Task: estimate the DFT (r2SCAN) result for a •N=Si2 center near the Si3N4 interface with polar Al0.25Ga0.75N surfaces (1.8 Å into the amorphous Si3N4 from interface 2, the N face, (000-1), of Al0.25Ga0.75N against Si3N4, total charge 0, reaction: among the atoms of N• + H2, a step that breaks N-H and N-H and forms N-Si, N-H and Si-H) (remark: one path at one site in one model; a more direct path may be much lower; not checked against measurements).
Answer: forward energy barrier 2.13 eV

Q: What does DFT (r2SCAN) give for an As dangling bond (backed by one As, one Ga and one In) near the interface of Al2O3 on As-terminated In0.5Ga0.5As(001) (1.3 Å into the In0.5Ga0.5As from interface 1, the upper As-terminated (001) face of In0.5Ga0.5As against Al2O3, total charge 0, reaction: As• + HF → As-F + H) (remark: one path at one site in one model; the released atom ends up bonded, not free; an end point may not be fully relaxed; may include a change elsewhere in the stack; more than one step, with one saddle converged; the path dips below its start; not checked against measurements)?
A: The forward energy barrier is 1.23 eV.